Calculated properties

- Co-Ag-Cu compound Co3AgCu3 in #107: r²SCAN density of states N(E) averaged over approximately EF ± 0.4 eV 0.522 states/eV per atom, spin polarisation in the vicinity of the Fermi level -50.47 %, largest single-site spin moment (m_max) 1.949 μ_B